Calculated properties

compound, space group, case, method, remark, result
rutile SnO2, No. 136, "In_Sn center, charge 0, spin 1/2, about Cs symmetry, nucleus: Sn with 6 O at 2.06 to 2.08 Å, 3.69 Å from the atom with the most spin", HSE06, -, net spin on the atom (in its Voronoi cell) 0.000 electrons
monoclinic HfO2, No. 14, "Nb_Hf–V_O center, charge -1, spin 1, on the O site with 4 Hf at a mean 2.20 Å, about C1 symmetry, nucleus: Hf with 6 O at 2.07 to 2.20 Å, 3.27 Å from the atom with the most spin", DD-PBE0 on HSE06 geometries, -, net spin on the atom (in its Voronoi cell) 0.039 electrons
monoclinic Ga2O3, -, "Fe_Ga–N_O center, charge +1, spin 5/2, on the Ga site with 6 O at a mean 2.00 Å and the O site with 3 Ga at a mean 1.87 Å, about Cs symmetry, nucleus: Fe with 5 O at 1.94 to 2.13 Å and 1 N at 2.09 Å, part of the defect and with the most spin", HSE06, -, net spin on the atom (in its Voronoi cell) 4.276 electrons; net s spin on the atom (in its PAW sphere) 0.013 electrons; net p spin on the atom (in its PAW sphere) 0.025 electrons; net d spin on the atom (in its PAW sphere) 4.195 electrons
HfZrO4, Pc, "Pt on Hf's site, polar orthorhombic phase, Hf and Zr in alternate (001) planes, charge +1, spin 1/2, about C1 symmetry, nucleus: Zr with 7 O at 2.01 to 2.38 Å, 2.38 Å from the atom with the most spin", DD-PBE0 on HSE06 geometries, -, net spin on the atom (in its Voronoi cell) -0.006 electrons
monoclinic ZrO2, P21/c, "Sc on Zr's site next to interstitial H, charge -1, spin 1/2, about C1 symmetry, nucleus: Sc with 7 O at 2.09 to 2.23 Å and 1 H at 2.27 Å, part of the defect, 4.18 Å from the atom with the most spin", HSE06, this charge is never the stable one, net spin on the atom (in its Voronoi cell) 0.005 electrons; net d spin on the atom (in its PAW sphere) 0.005 electrons
anatase (TiO2), -, "vanadium-on-Ti substitution, charge 0, spin 1/2, about Cs symmetry, nucleus: Ti with 6 O at 1.90 to 1.99 Å, 3.77 Å from the atom with the most spin, mean of 2 alike", PBEsol on HSE06 geometries, -, net spin on the atom (in its Voronoi cell) 0.019 electrons
bixbyite In2O3, -, "Be_In center, charge +1, spin 1, on the In site with 6 O at a mean 2.19 Å, about C1 symmetry, nucleus: In with 6 O at 2.14 to 2.32 Å, 2.14 Å from the atom with the most spin", PBEsol on HSE06 geometries, "a lower, rearranged state exists", net spin on the atom (in its Voronoi cell) -0.008 electrons
quartz (SiO2), No. 154, "Zr_Si–Na_i center, charge 0, spin 1/2, about C1 symmetry, nucleus: Na with 6 O at 2.14 to 2.47 Å, part of the defect, 3.16 Å from the atom with the most spin", DD-PBE0 on HSE06 geometries, this charge is never the stable one, net spin on the atom (in its Voronoi cell) 0.003 electrons
Si, -, "Ga_Si–Mn_i center, charge +1, spin 5/2, about C3v symmetry, nucleus: Si with 4 Si at 2.36 to 2.42 Å and 1 Mn at 2.82 Å, 2.82 Å from the atom with the most spin, mean of 3 alike", HSE06, -, net spin on the atom (in its Voronoi cell) 0.031 electrons; net s spin on the atom (in its PAW sphere) 0.002 electrons; net p spin on the atom (in its PAW sphere) 0.010 electrons; net d spin on the atom (in its PAW sphere) 0.002 electrons
GaN, -, "Mn_Ga–Li_i center, charge 0, spin 5/2, about Cs symmetry, nucleus: Ga with 4 N at 1.91 to 1.97 Å, 3.04 Å from the atom with the most spin", DD-PBE0 on HSE06 geometries, -, net spin on the atom (in its Voronoi cell) 0.009 electrons
4H-SiC, -, "P_C–O_i center, 4H polytype, charge 0, spin 1/2, on the quasi-cubic site of C, about C1 symmetry, nucleus: Si with 1 O at 1.62 Å and 3 C at 1.85 to 1.89 Å, with the most spin", r²SCAN on HSE06 geometries, this charge is never the stable one; probably depends on the cell's size; sensitive to the k-mesh, net spin on the atom (in its Voronoi cell) 0.170 electrons
InP, -, "Se_P–V_In center, charge -1, spin 1/2, about Cs symmetry, nucleus: P with 3 In at 2.55 Å, with the most spin", DD-PBE0 on HSE06 geometries, -, net spin on the atom (in its Voronoi cell) 0.688 electrons
AlN, -, "Zr_Al–H_i center, charge +1, spin 1/2, about Cs symmetry, nucleus: Al with 4 N at 1.88 to 1.90 Å, 3.92 Å from the atom with the most spin, mean of 2 alike", HSE06, this charge is never the stable one, net spin on the atom (in its Voronoi cell) 0.013 electrons; net s spin on the atom (in its PAW sphere) 0.003 electrons; net p spin on the atom (in its PAW sphere) 0.007 electrons; net d spin on the atom (in its PAW sphere) 0.002 electrons
diamond-cubic Ge, Fd-3m, "Bi on Ge's site next to a vacancy of Ge, at the measured lattice, charge 0, spin 1/2, about Cs symmetry, nucleus: Bi with 3 Ge at 2.76 to 2.77 Å, part of the defect, 3.28 Å from the atom with the most spin", DD-PBE0 on HSE06 geometries, probably depends on the cell's size; sensitive to the k-mesh, net spin on the atom (in its Voronoi cell) 0.004 electrons
cubic Y2O3, -, "Sb_Y center, charge -3, spin 1/2, on the Y site with 6 O at a mean 2.28 Å, about C2 symmetry, nucleus: Y with 6 O at 2.19 to 2.35 Å, 5.85 Å from the atom with the most spin, mean of 2 alike", HSE06, this charge is never the stable one, net spin on the atom (in its Voronoi cell) 0.003 electrons; net s spin on the atom (in its PAW sphere) 0.001 electrons; net p spin on the atom (in its PAW sphere) 0.001 electrons; net d spin on the atom (in its PAW sphere) 0.003 electrons
α-Al2O3, No. 167, "La_Al–La_Al center, charge +1, spin 1/2, about C1 symmetry, nucleus: La with 10 O at 2.11 to 3.05 Å, part of the defect, 2.64 Å from the atom with the most spin", HSE06, -, net spin on the atom (in its Voronoi cell) -0.004 electrons; net p spin on the atom (in its PAW sphere) 0.001 electrons; net d spin on the atom (in its PAW sphere) -0.005 electrons